When Mn on Ta's site in TaB2 (P6/mmm) is calculated with r2SCAN meta-GGA (remark: not checked against measurements; the ideal crystal is unstable in this method), the heat of solution of manganese (references: bulk Mn and bulk Ta) is 0.66 eV.
We ran PBEsol on r2SCAN geometries on an interstitial cadmium atom in trimolybdenum silicide (#223) (remark: not checked against measurements; it pushes an atom of Si off its site) and found that its solution energy of Cd relative to bulk Cd is 8.17 eV.
When chromium at the molybdenum position in dimolybdenum carbide (#60) (element-rich limits at μ_i = μ_i(pure element) or where a vacancy formation energy reaches zero, other compounds neglected) is calculated with RPBE on r2SCAN geometries (remark: not checked against measurements), the solution energy of Cr under Mo-rich conditions, relative to bulk Cr is 0.33 eV and the solution energy of Cr under C-rich conditions, relative to bulk Cr is 0.06 eV.
We ran RPBE on r2SCAN geometries on calcium at the aluminum position in Ru2Al3 (#139) (lowest of the nonequivalent sites, elemental-reference or zero-vacancy-energy bounds for the rich limits, equilibrium with other compounds disregarded) (remark: not checked against measurements) and found that its solution energy of Ca under Ru-rich conditions, relative to bulk Ca is 1.78 eV and its solution energy of Ca under Al-rich conditions, relative to bulk Ca is 2.90 eV.
We ran r2SCAN meta-GGA on palladium at the osmium position in OsAl (#221) (element-rich limits at μ_i = μ_i(pure element) or where a vacancy formation energy reaches zero, other compounds neglected) (remark: not checked against measurements) and found that its solution energy of Pd under Os-rich conditions, relative to bulk Pd is -1.17 eV and its solution energy of Pd under Al-rich conditions, relative to bulk Pd is -2.05 eV.
When an added Ir atom in a-MgSiO3 (total charge -1, E_F halfway between the band edges, sample mean over cells with the metal at each cell's lowest-energy site) is calculated with r2SCAN meta-GGA (remark: not checked against measurements; a learned potential made the glass), the solution energy referenced to bulk Ir is 4.41 eV and the solution energy relative to an isolated Ir atom is -2.69 eV.
We ran RPBE on rescaled r2SCAN geometries on sulfur trapped by the aluminum vacancy in rhodium aluminide (#221) (S with 8 Rh and 5 Al neighbors, incl. vacancy formation, μ_S from H2S with H2 released, μ_Al from pure Al) (remark: not checked against measurements) and found that its solution energy E_sol excluding zero-point energy is 4.13 eV and its ZPE-corrected solution energy (ZPE from r2SCAN) is 4.04 eV.
We ran r2SCAN meta-GGA on cobalt at the silicon position in titanium disilicide (#63) (lowest-energy inequivalent site) (remark: not checked against measurements) and found that its heat of solution of cobalt (references: bulk Co and bulk Si) is 0.03 eV.